DFT results

## Cu3PtAl4Te8 (P-4)
r2SCAN+rVV10 results
shear modulus G: 16 GPa
E: 44 GPa

## Pb2Y2Bi4O11 (P1)
r2SCAN+U results
shear modulus G: 22 GPa
E: 58 GPa